Calculated properties

MgAl2O4 (Cmcm), Re substituting for Mg, 1 in 6 | r2SCAN meta-GGA (remark: doubtful: the cells may differ in a second way, such as a distortion that only some of them made, so their differences needn't come from the stated change) | mean distance from the doped site to its 6 nearest neighbours 2.176 Å
GdP5 (P2_1/m) | SOGGA | largest spin moment on one atom 6.801 μB
Zr2Zn2GaAl(11-20) surface (P-6m2), 4.3 Å film | DFT (PBEsol) | density of states within about 0.2 eV of the Fermi level 1.016 states/eV per atom
MgMn2Pd5 (I4/mmm), neutral Mg monovacancy, 32-atom cell | r2SCAN meta-GGA | mean outward shift of the defect site's first shell of neighbours -0.022 Å | largest shift of a host atom 0.049 Å
Ir2CoZn (I-4m2) | r2SCAN meta-GGA | lattice constant a 3.713 Å | lattice constant c 7.504 Å | density 16.33 g/cm³ | mean distance to the nearest neighbour 2.626 Å | shortest distance between two atoms 2.626 Å
Zn2MnPN4 (Fmm2) | PBE0 | calculated gap between filled and empty levels 1.910 eV | largest spin moment on one atom 3.551 μB
MgCd3S3Se (Cm) | r2SCAN meta-GGA | mean electron mass 0.18 electron masses
RaPbTeO6(11-20) surface (P312), 5.5 Å film | r2SCAN meta-GGA | surface energy 0.83 J/m²